DFT results

HSE run on Ba2AuO2Br (#166) finished: unit-cell parameter a = 4.323 Å, length of lattice vector c = 30.20 Å
r²SCAN run on Sc4HfRu (P4/mmm) finished: unit-cell parameter a = 3.234 Å, length of lattice vector c = 12.58 Å, theoretical density = 5.798 g/cm^3, average distance from each atom to its closest neighbor = 2.946 Å, shortest interatomic distance d_min = 2.743 Å
r²SCAN run on In5GaSb6 (#3) finished: unit-cell parameter a = 6.487 Å, cell length b = 6.490 Å, length of lattice vector c = 10.25 Å
r²SCAN+D3(BJ) run on TaW3S4Se4 (Pmm2) finished: unit-cell parameter a = 3.274 Å, cell length b = 12.68 Å, length of lattice vector c = 5.671 Å
r²SCAN run on Cd3InAlO6 (#160) finished: unit-cell parameter a = 3.408 Å, length of lattice vector c = 44.80 Å
r²SCAN run on Hf5Te4 (#87), Ba atom occupying a Hf lattice site (12-fold site), 1/15 substitution finished: unit-cell parameter a = 10.93 Å, length of lattice vector c = 3.731 Å, average distance from the impurity site to the 12 nearest atoms = 3.236 Å, relative change in volume per atom = 2.330 %
r²SCAN run on AuCu4In (#216), Sn atom occupying an In lattice site, 1/4 substitution finished: unit-cell parameter a = 6.964 Å, average distance from the impurity site to the 16 nearest atoms = 2.929 Å, relative change in volume per atom = 0.103 %
r²SCAN run on stannite-type Cu2CdSiTe4, Cr atom occupying a Cu lattice site, 1/8 substitution finished: unit-cell parameter a = 6.175 Å, length of lattice vector c = 11.91 Å, average distance from the impurity site to the 4 nearest atoms = 2.711 Å, relative change in volume per atom = 1.382 %